Computed values

With r²SCAN+U, we obtain for tetragonal Na2LiCoF6 (sodium lithium cobalt fluoride) [I4/m, No. 87] an average Bader volume of Na of 8.4 Å3, an average Bader volume of Li of 2.8 Å3, an average Bader volume of Co of 6.8 Å3 and an average Bader volume of F of 13.1 Å3.
With r²SCAN+rVV10, we obtain for trigonal Cs3SrGe2Cl9 [P-3m1, No. 164] an average Bader volume of Cs of 39.5 Å3, an average Bader volume of Sr of 17.7 Å3, an average Bader volume of Ge of 15.6 Å3 and an average Bader volume of Cl of 33.1 Å3.
With DFT (r2SCAN), we obtain for orthorhombic Ti-Co-Pt compound Ti2Co3Pt3 [Pmmm, No. 47] an average Bader volume of Ti of 8.8 Å3, an average Bader volume of Co of 11.6 Å3 and an average Bader volume of Pt of 18.3 Å3.
With r²SCAN+rVV10, we obtain for Cs2ThI8 [C2/m] an average Bader volume of Cs of 41.4 Å3, an average Bader volume of Th of 23.1 Å3 and an average Bader volume of I of 53.5 Å3.
Calculations on monoclinic Sr-Mg-Pt compound Sr2Mg2Pt [C2/c, No. 15] with DFT (r2SCAN) yield an average Bader volume of Sr of 23.9 Å3, an average Bader volume of Mg of 22.9 Å3 and an average Bader volume of Pt of 54.1 Å3.
With r²SCAN+rVV10, we obtain for monoclinic Sr6Bi2SbN [P21/c, No. 14] an average Bader volume of Sr of 22.9 Å3, an average Bader volume of Bi of 66.9 Å3, an average Bader volume of Sb of 55.3 Å3 and an average Bader volume of N of 24.8 Å3.
With DFT (r2SCAN), we obtain for rhombohedral Rh2Sn3S3 (rhodium tin sulfide) [R-3, No. 148] an average Bader volume of Rh of 18.4 Å3, an average Bader volume of Sn of 20.7 Å3 and an average Bader volume of S of 22.2 Å3.
With DFT (r2SCAN), we obtain for tetragonal La-Pd-Au compound LaPd5Au2 [I4/mmm, No. 139] an average Bader volume of La of 17.9 Å3, an average Bader volume of Pd of 17.1 Å3 and an average Bader volume of Au of 17.9 Å3.
Calculations on Ti4CoIn3 [P4/mmm] with DFT (r2SCAN) yield an average Bader volume of Ti of 12.9 Å3, an average Bader volume of Co of 17.7 Å3 and an average Bader volume of In of 23.9 Å3.
Calculations on monoclinic Y6C3S [P21/m, No. 11] with DFT (r2SCAN) yield an average Bader volume of Y of 19.9 Å3, an average Bader volume of C of 21.5 Å3 and an average Bader volume of S of 28.2 Å3.
Calculations on orthorhombic CaY2Te3 (calcium yttrium telluride) [Immm, No. 71] with r²SCAN+rVV10 yield an average Bader volume of Ca of 14.3 Å3, an average Bader volume of Y of 17.5 Å3 and an average Bader volume of Te of 42.8 Å3.
With DFT (r2SCAN), we obtain for cubic V-Fe compound V3Fe [Fm-3m, No. 225] an average Bader volume of V of 11.6 Å3 and an average Bader volume of Fe of 15.7 Å3.
With DFT (r2SCAN), we obtain for cubic MgCr4S8 (magnesium chromium sulfide) [F-43m, No. 216] an average Bader volume of Mg of 6.1 Å3, an average Bader volume of Cr of 9.5 Å3 and an average Bader volume of S of 25.0 Å3.
With DFT (r2SCAN), we obtain for tetragonal Y-Zr-Ga compound YZrGa [I4/mmm, No. 139] an average Bader volume of Y of 18.3 Å3, an average Bader volume of Zr of 20.5 Å3 and an average Bader volume of Ga of 32.5 Å3.
Calculations on trigonal Hg3HfSe2F6 [P-3m1, No. 164] with DFT (r2SCAN) yield an average Bader volume of Hg of 23.6 Å3, an average Bader volume of Hf of 9.8 Å3, an average Bader volume of Se of 29.0 Å3 and an average Bader volume of F of 15.5 Å3.
Calculations on rhombohedral CaLa2N (calcium lanthanum nitride) [R3m, No. 160] with r²SCAN+rVV10 yield an average Bader volume of Ca of 34.8 Å3, an average Bader volume of La of 32.2 Å3 and an average Bader volume of N of 16.1 Å3.
With r²SCAN+rVV10, we obtain for monoclinic RbAgZrSeS2 [P21/m, No. 11] an average Bader volume of Rb of 26.8 Å3, an average Bader volume of Ag of 19.0 Å3, an average Bader volume of Zr of 12.8 Å3, an average Bader volume of Se of 33.0 Å3 and an average Bader volume of S of 29.0 Å3.
With DFT (r2SCAN), we obtain for triclinic Sr4ZrN4 (strontium zirconium nitride) [P-1, No. 2] an average Bader volume of Sr of 19.5 Å3, an average Bader volume of Zr of 13.9 Å3 and an average Bader volume of N of 21.5 Å3.
Calculations on C6H7Br2N [P21/c] with r²SCAN+rVV10 yield an average Bader volume of C of 10.0 Å3, an average Bader volume of H of 5.4 Å3, an average Bader volume of N of 14.1 Å3 and an average Bader volume of Br of 39.4 Å3.
With DFT (r2SCAN), we obtain for monoclinic GaPO4·H2O [C2/c, No. 15] an average Bader volume of Ga of 6.9 Å3, an average Bader volume of H of 1.4 Å3, an average Bader volume of P of 2.7 Å3 and an average Bader volume of O of 14.2 Å3.
With DFT (r2SCAN), we obtain for trigonal TlMnTeO6 [P312, No. 149] an average Bader volume of Tl of 20.2 Å3, an average Bader volume of Mn of 6.7 Å3, an average Bader volume of Te of 8.8 Å3 and an average Bader volume of O of 13.5 Å3.
With DFT (r2SCAN), we obtain for hexagonal Gd3RhAl3Ge2 (gadolinium rhodium aluminum germanide) [P-62m, No. 189] an average Bader volume of Gd of 17.9 Å3, an average Bader volume of Rh of 31.5 Å3, an average Bader volume of Al of 12.6 Å3 and an average Bader volume of Ge of 29.0 Å3.
With r²SCAN+rVV10, we obtain for triclinic C10H9NO6Zn [P-1, No. 2] an average Bader volume of N of 13.3 Å3, an average Bader volume of H of 4.9 Å3, an average Bader volume of Zn of 10.8 Å3, an average Bader volume of C of 8.6 Å3 and an average Bader volume of O of 16.4 Å3.
Calculations on tetragonal LiCeOSe [P4/nmm, No. 129] with DFT (r2SCAN) yield an average Bader volume of Li of 3.5 Å3, an average Bader volume of Ce of 19.3 Å3, an average Bader volume of O of 13.0 Å3 and an average Bader volume of Se of 38.2 Å3.
With r²SCAN+rVV10, we obtain for orthorhombic Bi2S2ICl [Pmm2, No. 25] an average Bader volume of Bi of 22.2 Å3, an average Bader volume of S of 30.6 Å3, an average Bader volume of I of 48.0 Å3 and an average Bader volume of Cl of 33.5 Å3.
With DFT (r2SCAN), we obtain for trigonal Y3SeS2 [P-3m1, No. 164] an average Bader volume of Y of 15.6 Å3, an average Bader volume of Se of 31.0 Å3 and an average Bader volume of S of 27.1 Å3.
With DFT (r2SCAN), we obtain for Mg2Rh5SiB2 [P4/mbm] an average Bader volume of Mg of 5.2 Å3, an average Bader volume of Rh of 17.5 Å3, an average Bader volume of Si of 10.9 Å3 and an average Bader volume of B of 7.4 Å3.
Calculations on monoclinic UFeGe with DFT (r2SCAN) yield an average Bader volume of U of 20.6 Å3, an average Bader volume of Fe of 13.6 Å3 and an average Bader volume of Ge of 19.7 Å3.
With DFT (r2SCAN), we obtain for 15R-ZnS [R3m] an average Bader volume of Zn of 13.1 Å3 and an average Bader volume of S of 26.1 Å3.
Calculations on monoclinic Pd8SbP2 [C2/m, No. 12] with DFT (r2SCAN) yield an average Bader volume of Pd of 15.6 Å3, an average Bader volume of Sb of 18.1 Å3 and an average Bader volume of P of 12.4 Å3.
With r²SCAN+rVV10, we obtain for trigonal HgInSeCl [P3m1, No. 156] an average Bader volume of Hg of 40.0 Å3, an average Bader volume of In of 19.9 Å3, an average Bader volume of Se of 32.2 Å3 and an average Bader volume of Cl of 34.2 Å3.
Calculations on orthorhombic Mg-Au-Zn compound Mg3Au2Zn2 [Cmmm, No. 65] with DFT (r2SCAN) yield an average Bader volume of Mg of 6.1 Å3, an average Bader volume of Au of 30.7 Å3 and an average Bader volume of Zn of 20.1 Å3.